First-principles data

Crystal; Symmetry; Case; Functional; Remark; Result
α-aluminium oxide; -; interstitial C atom, net spin 1 μB at charge +1 and 0 μB at charge 0, in a metastable form at charge 0; DD-r2SCAN; one charge is never the lowest (negative U); "ε(+/0) − Ev 5.42 eV; Ec − ε(+/0) 4.73 eV"
an adatom of Au on free-standing monolayer 1T-HfS2; -; -; r2SCAN+rVV10 + SOC; "a shallow level, mostly set by the cell's size; depends on the cell's size; such values missed their lab check"; "ε(+/0) − Ev 1.31 eV; Ec − ε(+/0) 0.25 eV; defect level ε(+1/0) with respect to the vacuum level -5.33 eV"
wurtzite beryllium monoxide; P6₃mc; substitutional Cu on the Be site; DFT-HSE06; "less sure for a partly filled d or f shell; a charge may not be stable; the host's gap may be too narrow; this method missed its lab check"; "ε(-/3-) − Ev 9.28 eV; Ec − ε(-/3-) 0.28 eV"
ceria (CeO2); Fm-3m; interstitial Ru; r2SCAN with HSE06 band edges; "a lower state may be missing; less sure for a partly filled d or f shell; r2SCAN misplaces the host's 4f levels; an unsure finite-size correction; a charge may not be stable; the host's gap may be too narrow"; "ε(4+/3+) − Ev 2.01 eV; Ec − ε(4+/3+) 1.62 eV"